DFT results

A neutral F vacancy defect in Ba1 F6 Ga1 Na1 (P312, trigonal) (27-atom cell, chemical potentials of the pure elements) was studied in r2SCAN, where its energy of formation equals 6.05 eV.